Calculated properties

The point defect Sb_Zn in CdHg2ZnTe4 (P-42m) (site fraction 1/4) was studied in DFT-r2SCAN, where its cell parameter a equals 6.502 Å, its cell parameter along the c axis equals 6.566 Å, its average distance from the dopant site to its 4 nearest neighbors equals 3.002 Å and its change in average atomic volume equals 3.457 %.
Within vdW-DF2, the (010) face of Sc3TaNb2C6 (C2/m) (14.3 Å thick film) is found to have a density of states within about 0.2 eV of the Fermi energy of 0.261 states/eV per atom.
Within MS1, a neutral Nb vacancy (site 3 of 3) in TaNb2C3 (C2/m) (36-atom cell, from the pure elements) (remark: doubtful: it includes the strain energy of another functional's geometry) is found to have a defect formation energy of 4.09 eV.
The (010) face of CuNbO3 (P-1) (13.5 Å thick film) was studied in DFT-HSE06, where its E_vac − E_CBM equals 3.75 eV.
Within DFT-HSE06, the (11-20) surface of BaSrPtZn (R3m) (8.9 Å film) is found to have a density of states within about 0.2 eV of the Fermi energy of 0.401 states/eV per atom.
The point defect Au_La⁰ in CaLaAuSn (F-43m) (32-atom host supercell, chemical potentials taken from the elemental phases) was studied in DFT-r2SCAN (remark: doubtful), where its defect formation energy equals 2.15 eV.
Cd2ZnO3 (Imm2) was studied in DFT (LDA), where its polycrystalline shear modulus in the Voigt-Reuss-Hill approximation equals 19.93 GPa, its modulus of elasticity (Hill average) equals 56.96 GPa and its Poisson's ratio (Voigt–Reuss–Hill average) equals 0.429.
Within DFT-PBEsol, the (100) face of CoNi3Cu2 (Pmn2_1) (7.4 Å thick film) is found to have a surface energy of 2.46 J/m2.
The (100) surface of Y2Rh2Zn (C2/c) (9.5 Å film) was studied in optB88-vdW, where its WF equals 3.51 eV.
The point defect Cl_Se (next to 3 Cd and 1 Zn) in Cd2ZnSeTe2 (P3m1) (site fraction 1/6) was studied in DFT-HSE06, where its computed maximum gap around the Fermi energy equals 0.671 eV and its computed highest occupied to lowest unoccupied eigenvalue gap equals 0.000 eV.
rhombohedral barium bismuthate was studied in DFT-r2SCAN, where its E_f equals -2.03 eV atom⁻¹.
The point defect W_Sn in kesterite-type CZTSe (site fraction 1/5) was studied in DFT (LDA), where its computed highest occupied to lowest unoccupied eigenvalue gap equals 0.000 eV.
Within DFT-r2SCAN, Sc5AgSe4S4 (Imm2) is found to have an E_f of -1.84 eV atom⁻¹.
The (100) surface of H2MnOCl2 (Pnma) (4.4 Å film) was studied in N12, where its E_vac − E_CBM equals 3.88 eV.
Cd6S5Se (Cm) was studied in PET-OMAD-S (machine-learned potential), where its average volume per atom equals 25.3 Å3/atom.
A neutral Cu-on-Ni antisite in Ni3Cu3S8 (R-3m) (28-atom cell, from the pure elements) was studied in DFT (LDA) (remark: doubtful: it includes the strain energy of another functional's geometry), where its defect formation energy equals 0.84 eV.
Within DFT-r2SCAN, the (101) surface of TaPt (P4/mmm) (18.4 Å film) is found to have an average nearest-neighbour interatomic distance of 2.779 Å, a distance between the top and bottom atomic planes of the slab of 16.15 Å and a shortest nearest-neighbor distance of 2.740 Å.
Within DFT-PBEsol, Mn6CoNiP8 (Cm) is found to have a density of states within about 0.4 eV of the Fermi energy of 0.640 states/eV per atom and an enthalpy of mixing ΔH_mix from the Pm end members Mn3NiP4 and Mn3CoP4 of -2.712 meV per atom.
The point defect V_Se⁰ (site 1 of 3) in MgZn5S3Se3 (Cm) (36-atom host supercell, chemical potentials taken from the elemental phases) was studied in DFT-r2SCAN, where its defect formation energy equals 3.91 eV.
The point defect Pb_Ge (site 1 of 3) in RhGe4 (P3_121) (site fraction 1/24) was studied in DFT-r2SCAN, where its substitutional energy equals 0.80 eV.
Li2AgAsSe3S (Cm) was studied in MVS, where its harmonic average of the effective mass of holes over crystal directions equals 1.353 m_e.
Within DFT-HSE06, Mg5Ag2Zn (Pbam) is found to have a density of states within about 0.4 eV of the Fermi energy of 0.253 states/eV per atom.
Within r2SCAN+D3(BJ)-ATM, the (110) face of Sr2Pd3 (Cmce) (7.2 Å thick film) is found to have a WF of 3.16 eV.
Within DFT-PBEsol, the point defect V_Cu⁰ (site 2 of 2) in BaNiCu2 (R3m) (32-atom host supercell, chemical potentials taken from the elemental phases) is found to have a defect formation energy of 0.94 eV.
The point defect H_i⁰ in MgIrP (Pnma) (24-site supercell) was studied in DFT-HSE06, where its density of states within about 0.4 eV of the Fermi energy equals 0.254 states/eV per atom.
Within HSEsol, a two-dimensional structure of ZrSe2Br2 (P-1) (2-layer-thick film) is found to have a computed smallest direct gap of 2.189 eV.
Within MACE-MPA-0 (machine-learned potential), LaScTiIr2 (I-4m2) is found to have an elastic stiffness c44 of 15.72 GPa, a Poisson's ratio (Voigt–Reuss–Hill average) of 0.406, a polycrystalline longitudinal sound velocity of 3.821 km s⁻¹, a transverse elastic wave velocity in the polycrystal of 1.517 km s⁻¹ and an elastic Debye temperature θD of 184.6 K.
The (10-10) face of Ti6CuTe2 (P-62m) (6.1 Å thick film) was studied in DFT-r2SCAN, where its average nearest-neighbour interatomic distance equals 2.587 Å, its distance between the top and bottom atomic planes of the slab equals 4.403 Å and its shortest nearest-neighbor distance equals 2.416 Å.
Within DFT-HSE06, the point defect Ag_Mg in chalcopyrite magnesium germanium arsenide (site fraction 1/10) (remark: doubtful: it includes the strain energy of another functional's geometry) is found to have a substitutional energy of 2.18 eV.
Within PET-OMat-S+D3(BJ) (machine-learned potential), HfSSe (Cm) is found to have an average volume per atom of 23.0 Å3/atom.
Within DFT (LDA), a (110) film of Y3Zn2Ga (about 8 Å thick, with Sn for the outermost Ga) is found to have a density of states within about 0.2 eV of the Fermi energy of 0.812 states/eV per atom.
Within DFT-r2SCAN, the point defect Au_W in WGe2 (tungsten digermanide) (I4/mmm) (site fraction 1/9) is found to have a substitutional energy of 2.42 eV.